Computed values

| compound | system | functional | remark | result |
|---|---|---|---|---|
| Y,F-codoped polar orthorhombic ZrO2 (Pca2₁) with Y on 12.5% of cation sites and F on 6.25% of anion sites | zero stress, one Zr28Y4O60F4 SQS supercell, coherent switching path through the t-phase | r²SCAN | not checked against measurements; the tetragonal structure is distorted | switching barrier 44.4 meV per formula unit; energy of the reversed state relative to the start, with the dopants left in place 17.8 meV per formula unit; spontaneous polarization (half the charge switched along c) 45.5 μC/cm² |
| Sc-doped wurtzite GaN with Sc on 4.17% of cation sites | cell relaxed to zero stress, single Ga46Sc2N48 SQS, lowest-energy polarization inversion path found with no imposed uniformity, 48 f.u. | r²SCAN+rVV10 | not checked against measurements | switching barrier 116.2 meV per formula unit |
| wurtzite AlN with Ca on 8.33% of the cation sites and Si on 8.33% of the cation sites | (0001) film at +1% biaxial strain, one quasi-random Al40Ca4Si4N48 cell, uniform polarization reversal through the layered hexagonal structure | r²SCAN | not checked against measurements | switching barrier 398.2 meV per formula unit; energy of the reversed state relative to the start, with the dopants left in place 2.3 meV per formula unit; spontaneous polarization (half the charge switched along c) 128.0 μC/cm² |
| Pca2₁ ZrO2 with Sc on 12.5% and Ta on 12.5% of the cation sites | zero stress, one Zr24Sc4Ta4O64 SQS supercell, coherent switching path through the t-phase | HSE06 on r²SCAN+rVV10 geometries | not checked against measurements | switching barrier 50.5 meV per formula unit |